Simulation summary

- NbMo (Pm3̄m): MACE-MPA-0 (machine-learned potential) Debye characteristic temperature from elastic data 361.4 K; vs experiment: Nb0.5Mo0.5 (alloy, bcc, Im-3m): Debye temperature = 380 K (calorimetric)